First-principles data

α-cristobalite SiO2(101) with 4.9 single Si-OH groups per nm², reaction O-SiMe2(NMe2)* + H → O-SiMe(NMe2)(CH2)* + H2 (hydrogen abstraction by a radical; following O-H* + SiMe2(NMe2)2 → O-SiMe2(NMe2)* + HNMe2; the grafted Si is bonded to one O of the surface), 1.63 nm² cell by transition-state theory on ωB97M-V//r²SCAN+rVV10 (remark: not checked against measurements) -> log10(rate/s⁻¹) per free site from the gas at 1 Torr, 100 °C -0.4, log10(rate/s⁻¹) per free site from the gas at 1 Torr, 200 °C 0.8, log10(rate/s⁻¹) per free site from the gas at 1 Torr, 300 °C 1.6, log10(rate/s⁻¹) per free site from the gas at 1 Torr, 400 °C 2.2
a-InGaZnO (In:Ga:Zn = 4:2:3), Ga atom (bonded to 5 O; 3.72 Å from the defect) at an O vacancy (charge 0; the missing O was bonded to 3 In; nearest metals In at 1.6 Å, In at 2.0 Å, In at 2.2 Å, Ga at 3.0 Å and Zn at 3.2 Å) by LAK on r²SCAN geometries (remark: such values missed their lab check; a learned potential made the glass) -> ⁷¹Ga quadrupolar coupling constant C_Q 18.0 MHz
AuIn2 (Fm-3m) by r2SCAN meta-GGA -> lattice parameter along the a axis 6.571 Å; vs expt.: a = 6.5 Å (C1 (fluorite or antifluorite type))
the reaction cyclo[CH2CH2CH2CHCHCH]* → chd* + H* on Ir(111), chd: 1,3-cyclohexadiene by rev-vdW-DF2 (remark: this method missed its lab check) -> activation energy from the adsorbed reactant 0.58 eV